crystal	system	theory	work of adhesion to Ag(001) by r2SCAN+rVV10 [J/m²]	wetting ratio with Ag(001) by r2SCAN+rVV10	energy of the interface with Ag(001) by r2SCAN+rVV10 [J/m²]
rosiaite (PbSb₂O₆)	partner: Ag(001), face: (1 1 0)	r2SCAN+rVV10	1.11	0.43	1.46